TM run on Rh6HfSi4 (space group P-6m2, hexagonal), neutral silicon monovacancy (V_Si) (9-fold site), pure-element reservoirs, 33-atom supercell (remark: doubtful: it includes the strain energy of another functional's geometry) finished: E_f = 4.3 eV